{"compound": "a-Al2O3 slab with 7.2 surface OH per nm²", "system": "butanoic acid adsorbed, 1.11 nm² cell, gas at 10 Pa", "method": "transition-state theory on rev-vdW-DF2//r²SCAN+rVV10", "remark": "not checked against measurements; one patch of a glass that a learned potential made; the slab has a lower form", "log10 of the equilibrium fractional coverage by the intact molecule, ignoring reactions (250 °C)": -1.5}
{"compound": "Si(001)-2×1 with adsorbed H on all spectator sites", "system": "band of the symmetric Si-H stretch of SiH3 bonded to Ge (one mode per cell) at the reacting site after the step SiH3CH3(g) → SiH3* + CH3* (at the two atoms of one dimer (bare Ge and bare Ge)), 2.4 nm² cell", "method": "r²SCAN+rVV10", "remark": "the product may have lower forms", "mean length of the stretching bonds [Å]": 1.485, "Cartesian force constant between the bond's two atoms (along the bond) [eV/Å²]": 16.6}